PET-OMat-S (machine-learned potential) gives Sc5In [P-62m] (remark: without LO-TO splitting) a highest-frequency Γ mode without LO–TO splitting of 209 cm⁻¹.
OFR2 predicts that FeMn$_{5}$ [P$\bar{6}$2m] has a N(E) within ~0.2 eV of E$_{F}$ of 1.239 states/eV per atom.